{"formula": "4H-SiC", "case": "Be-H pair (Be_{Si}–Hᵢ), 4H polytype, charge -1, on the Si site with 4 C at 1.89 to 1.90 Å", "xc": "r2SCAN", "Bader charge of C (one atom 1.9 Å from the defect's centre) [e]": -2.00, "Bader charge of C (mean over 3 atoms 2.0 Å from the defect's centre) [e]": -2.77, "Bader charge of Si (mean over 3 atoms 2.9 Å from the defect's centre) [e]": 2.75, "Bader charge of Si (one atom 3.0 Å from the defect's centre) [e]": 2.73, "Bader charge of Si (mean over 3 atoms 3.1 Å from the defect's centre) [e]": 2.72, "Bader charge of Si (mean over 3 atoms 3.3 Å from the defect's centre) [e]": 2.74}